DFT results

With HSE06, we obtain for CuLuGe in P6<sub>3</sub>mc a density of states within about 0.2 eV of the Fermi energy of 0.093 states/eV per atom, a shear modulus (VRH average) of 67.89 GPa, a VRH Young's modulus of 165.2 GPa, a C<sub>11</sub> of 202.0 GPa, a C<sub>12</sub> of 68.10 GPa and a C<sub>13</sub> of 55.41 GPa.
With AM05, we obtain for Al<sub>2</sub>GaFe<sub>3</sub> in P4/mmm (-3.6% equibiaxial strain in (001), other strain components zero) a density of states within about 0.2 eV of the Fermi energy of 1.039 states/eV per atom, an electron spin polarization in an energy window around E<sub>F</sub> of -65.66 %, a maximum atom-resolved spin moment of 0.721 μB, a strain energy of 38.58 meV/atom and a mean in-plane stress σ<sub>∥</sub> (positive = tensile) of -18.69 GPa.
With rVV10, we obtain for TaTiP in Pmmn a density of states within about 0.2 eV of the Fermi energy of 0.547 states/eV per atom.
With SCAN, we obtain for L12 Rh<sub>3</sub>Zr in Pm-3m ((111) biaxial strain, ε = +2.4%) a density of states within about 0.2 eV of the Fermi energy of 0.850 states/eV per atom, a Fermi-surface average of v<sub>F</sub> of 4.447 10⁵ m/s, a strain energy of 24.86 meV/atom and a mean in-plane stress σ<sub>∥</sub> (positive = tensile) of 10.57 GPa.
With LDA, we obtain for Ti2O in Cmcm a density of states within about 0.2 eV of the Fermi energy of 0.456 states/eV per atom.
Calculations on Hf<sub>2</sub>Ge in I4/mcm (ε_[110] = -0.5%, uniaxial) with r2SCAN yield a density of states within about 0.2 eV of the Fermi energy of 0.330 states/eV per atom, a strain energy of 0.343 meV/atom and a tension-positive uniaxial stress of -1.134 GPa.
With r2SCAN, we obtain for Ga<sub>2</sub>NiCa in Cmcm a density of states within about 0.2 eV of the Fermi energy of 0.427 states/eV per atom.
With TASK, we obtain for L10 CuAu in P4/mmm (ε_[110] = +2%, uniaxial) a density of states within about 0.2 eV of the Fermi energy of 0.268 states/eV per atom and a Fermi-surface average of v<sub>F</sub> of 11.23 10⁵ m/s.